Computed values

formula	system	theory	remark	shortest bond length Ir-Ir [Å]	longest bond length Ir-Ir [Å]	bond length Ir-Cl (to the adsorbate) [Å]	bond length Ir-Mo (to the adsorbate) [Å]
bare Ir(111)	surface Ir atom (bonded to 9 Ir, and to Cl and Mo of the adsorbate; 0.1 Å above the adsorbate-free surface's top heavy atom) beside intact adsorbed MoO2Cl2, coverage 0.98 per nm²	r2SCAN+rVV10	partly dissociated, with a bond stretched by over 18%; at best metastable, as a reacted form is lower	2.68	2.86	2.44	3.03